Simulation summary

crystal & case & theory & remark & Rh-C separation at the saddle point for the dissociating bond [Å] & magnitude of the imaginary frequency at the transition state in the rigid-slab approximation [1/cm] & net adsorbate charge at the transition state from Bader analysis [e] & zero-point vibrational energy correction to the forward reaction barrier [eV] \\
\hline
the reaction Rh(CH2CHCH2)(CO)2* → Rh(CO)2* + CH2CHCH2* on Si-terminated MnP-type RhSi(011) (axes b < a < c) precovered with 12.6 Si per nm² & 1.58 nm² cell & rev-vdW-DF2 & the search may have missed a lower arrangement of the layer & 3.33 & 63 & -1.01 & -0.03 \\